First-principles data

Formula; Space group; System; Functional; Shear stress (true) at 19.2% applied shear strain [GPa]; Shear stress (true) at 21% applied shear strain [GPa]; Shear stress (true) at 24.5% applied shear strain [GPa]
InP; No. 216; ordered alloy with Bi on 1 of 8 P sites, neutral In8P7Bi supercell, space group F-43m, (111)[11-2] shear, all other stress components relaxed; GGA-PBEsol; 2.75; 2.74; 2.64